Calculated properties

Calculations on a vacancy of C next to interstitial H in 4H-SiC (P63mc) (4H polytype, charge -1, on the C site with 4 Si at 1.89 Å) with r2SCAN (remark: such values missed their lab check) yield an initial-state C 1s BE shift vs. the perfect crystal (avg. of 4 atoms, 2.8 Å from defect center) of -0.47 eV, an initial-state C 1s BE shift vs. the perfect crystal (avg. of 2 atoms, 3.0 Å from defect center) of 0.09 eV, a C 1s XPS binding energy shift from the pristine host (initial-state approximation, one atom 3.2 Å away from the defect center) of -0.46 eV, a carbon 1s initial-state chemical shift in binding energy, referenced to the perfect lattice and averaged over the 3 atoms in the lower-valued of 2 distinct sets lying 3.4 Å from the centre of the defect of -0.45 eV and a C 1s BE shift vs. defect-free bulk in the initial-state approximation (single atom 3.4 Å from the defect centre, higher-valued of 2 environments at this distance) of -0.41 eV.

With r2SCAN, we obtain for a N–O defect pair (N_C–O_C) in C (Fd3̄m) (charge -1) (remark: such values missed their lab check) a C 1s XPS binding energy shift from the pristine host (initial-state approximation, one atom 4.6 Å away from the defect center) of -1.05 eV.